[PBEsol on HSE06 geometries] α-gallium mononitride, iron–germanium complex (Fe_Ga–Ge_Ga), charge +1, spin 5/2, about Cs symmetry, nucleus: Ga with 4 N at 1.95 Å, 3.19 Å from the atom with the most spin: nuclear quadrupole coupling constant (NQCC) of gallium-69 = 3.17 MHz, net unpaired spin inside the atomic Voronoi polyhedron = 0.015 electrons